Calculated properties

Zn$_2$SeTe (No. 115) (under uniaxial strain of +1% in the [001] direction) was studied in DFT (LDA), where its calculated E$_g$ (direct) equals 0.926 eV. Experiment gives unstrained ZnSe0.5Te0.5 (alloy, F-43m) a band gap of 2.12 eV.